indium selenide (InSe) (No. 58), (001) surface, 10.3 Å film | PBEsol | VBM depth below vacuum: 5.4 eV
ordered Mo$_{0.5}$W$_{0.5}$Se$_{2}$ (No. 187), S dopant on a Se site (next to 3 W), 1 in 16 | PET-OMAD-S+D3(BJ) (machine-learned potential) | substitutional energy: -0.7 eV